## NaNO2 [Imm2]
PBE results
highest phonon at Γ with LO-TO splitting: 1324 cm⁻¹

## 9R-barium ruthenium trioxide [R-3m, #166]
HSEsol results
highest phonon at Γ with LO-TO splitting: 788 cm⁻¹

## mcconnellite (copper(I) chromite)
r2SCAN+U, harmonic results
remark: with Born charges and ε∞ in PBEsol+U
highest phonon at Γ with LO-TO splitting: 744 cm⁻¹

## stibnite-type bismuth sulphide
LDA results
highest phonon at Γ with LO-TO splitting: 291 cm⁻¹

## potassium lead chloride [P21/c, #14]
r2SCAN0 results
remark: it relaxed far from the starting structure
highest phonon at Γ with LO-TO splitting: 233 cm⁻¹

## CuAs2O4 [P42/mbc]
RPBE results
remark: it relaxed far from the starting structure
highest phonon at Γ with LO-TO splitting: 730 cm⁻¹

## orthorhombic palladium diselenide
vdW-DF3-opt2 results
remark: the same as without the splitting, since it is a metal in vdW-DF3-opt2
highest phonon at Γ with LO-TO splitting: 197 cm⁻¹

## rock-salt AgBr [Fm-3m]
LDA results
highest phonon at Γ with LO-TO splitting: 132 cm⁻¹
LO phonon at Γ: 132 cm⁻¹
lab value: zone-centre LO phonon 139 cm⁻¹

## AlSb [F-43m]
LDA results
highest phonon at Γ with LO-TO splitting: 333 cm⁻¹
LO phonon at Γ: 333 cm⁻¹
lab value: zone-centre LO phonon 10.2 THz

## ErPO4 [I41/amd]
PBEsol results
highest phonon at Γ with LO-TO splitting: 1167 cm⁻¹

## MnWO4 [P2/c]
r2SCAN+U results
remark: with HSE06's ε∞
highest phonon at Γ with LO-TO splitting: 887 cm⁻¹

## perovskite KCoF3 [Pm-3m]
r2SCAN+D4 results
remark: with PBEsol+U's ε∞
highest phonon at Γ with LO-TO splitting: 523 cm⁻¹